hybrid DFT (HSE06) predicts that the (10-10) face of ScRhAs [No. 189] (film thickness 5.7 Å) has a workfunction of 3.63 eV. vdW-DF-cx gives Ca2Au2PSb [No. 156] (remark: doubtful) an electronic density of states near the Fermi level (within about 0.4 eV) of 0.293 states/eV per atom. DFT (r2SCAN) gives neutral oxygen in an interstitial position (O_i) in Sr2Ir2CuSi3 [No. 38] (32-atom supercell, elemental reference states) a formation energy of -3.47 eV. hybrid DFT (HSE06) predicts that the (1 0 1) face of CaHf4Zn5 [No. 123] (film thickness 13.0 Å) has a workfunction of 3.73 eV. DFT (r2SCAN) gives the (11-20) surface of BaSrPdAl [R3m] (8.8 Å film) an electronic density of states near the Fermi level (within about 0.2 eV) of 0.917 states/eV per atom. DFT (r2SCAN) predicts that an arsenic-for-sulfur substitution (AsS) (site 3 of 4) in BaAl4S7 [No. 31] (substitution level 1/14) has a net μ_spin per cell of 1 μB and a highest spin magnetic moment among all atomic sites of 0.388 μB. hybrid DFT (HSE06) predicts that the (010) surface of La3RuSn [P21/m] (7.2 Å film) has a calculated electronic band gap of 0.00 eV. r²SCAN+D4 gives a neutral N vacancy (next to 4 Ga) in Ga3BN2P2 [P3m1] (32-atom cell) an electronic density of states near the Fermi level (within about 0.4 eV) of 0.101 states/eV per atom. DFT (r2SCAN) predicts that the (0 1 0) face of CaAg2ZnF8 [No. 12] (film thickness 6.9 Å) has an electron affinity of 7.87 eV. PET-OMat-S (machine-learned potential) gives a phosphorus-for-nitrogen substitution (PN) (next to 6 Nb) in TiNb2N3 [No. 187] (substitution level 1/12) a substitutional energy of 2.98 eV. WC gives a neutral gold vacancy (VAu) in CaAuZn2Ge [No. 107] (supercell of 25 atoms) an electronic density of states near the Fermi level (within about 0.4 eV) of 0.352 states/eV per atom. SevenNet-l3i5 (machine-learned potential) gives the (1 1 1) face of Cu3Sn [No. 221] (film thickness 4.4 Å) a surface energy σ of 0.70 J m⁻².